Calculated properties

formula; space group; theory; result
Zr₅Ga₂Sb₂; Cmce, orthorhombic; r2SCAN; Fermi-level DOS including spin-orbit effects 0.70 per eV per atom
ZrTaVO₆; P4₂nm, tetragonal; r2SCAN+U; "Ta quadrupolar coupling constant CQ (absolute value) 1057 MHz; highest-frequency Ta NQR line 209 MHz; vanadium electric field gradient (Vzz) -8.07 ×10²¹ V/m²; EFG asymmetry (V) 0.02; V quadrupolar coupling constant CQ (absolute value) 10.2 MHz; highest-frequency V NQR line 2.17 MHz"
Ta₂PdSe₂S₄; C2/m, monoclinic; r2SCAN+rVV10; "reflection dip wavelength λ_dip 740 nm; reflectance R(λ_dip) 31 %"
CsY₅S₈; C2/m, monoclinic; r2SCAN+rVV10; "ratio of bulk to shear moduli (K/G) 1.85; vl 4.52 km s⁻¹; transverse sound velocity 2.53 km s⁻¹; Debye sound velocity vD 2.82 km s⁻¹; ΘD 280 K; κ_min 0.59 W m⁻¹ K⁻¹"
MoTeSe; R3m; GW (G₀W₀@r2SCAN); calculated energy gap 1.05 eV
Cu2HfTe2S; C2/m; r2SCAN; average volume per atom 23.8 Å³/atom
Ca₂RhCuSn₄; Amm2, orthorhombic; r2SCAN; "rhodium electric field gradient (Vzz) -3.82 ×10²¹ V/m²; EFG asymmetry (Rh) 0.82; copper electric field gradient (Vzz) -0.51 ×10²¹ V/m²; EFG asymmetry (Cu) 0.00; Cu quadrupolar coupling constant CQ (absolute value) 2.69 MHz; highest-frequency Cu NQR line 1.34 MHz"
Ag₂HgSiSe₂S₂; C2, monoclinic; GW (G₀W₀@r2SCAN); calculated energy gap 1.33 eV
La₂IrGa₂; C2/m, monoclinic; r2SCAN; "plasma frequency 2.92 eV; root-mean-square Fermi velocity 3.11 ×10⁵ m/s; ρ0λ product 19.3 ×10⁻¹⁶ Ω m²; min. plasma freq. 2.61 eV; ωp,max 3.31 eV; ρ0λ along the best axis 15.6 ×10⁻¹⁶ Ω m²"
BaNdFe2O5; Pmma; r2SCAN+U; "barium electric field gradient (Vzz) 5.94 ×10²¹ V/m²; EFG asymmetry (Ba) 0.12; Ba quadrupolar coupling constant CQ (absolute value) 33.9 MHz; highest-frequency Ba NQR line 17.0 MHz"
LaY₆Ni₃; Cmc2₁, orthorhombic; r2SCAN; net magnetic moment μ 0.04 Bohr magnetons per atom
Ta₅Ru₃; Cmmm, orthorhombic; r2SCAN; "plasma frequency 3.83 eV; root-mean-square Fermi velocity 4.26 ×10⁵ m/s; ρ0λ product 15.8 ×10⁻¹⁶ Ω m²; min. plasma freq. 3.17 eV; ωp,max 4.18 eV; ρ0λ along the best axis 13.4 ×10⁻¹⁶ Ω m²"